compound & system & functional & remark & defect level (+1/0) above E_V of a-InGaZnO4 [eV] & conduction band minimum of amorphous InGaZnO4 minus the (+1/0) charge transition level [eV] & defect level (+1/0) above E_V of a-SiO2 [eV] & conduction band minimum of amorphous SiO2 minus the (+1/0) charge transition level [eV] \\
\hline
missing O atom near the interface of amorphous SiO2 with amorphous InGaZnO4 & interface 2, depth 3.0 Å into a-SiO2, 2 silicon neighbors & HSE06 hybrid DFT & one site in one model; a metastable level; this method missed its lab check & 2.47 & 0.15 & 3.43 & 4.04 \\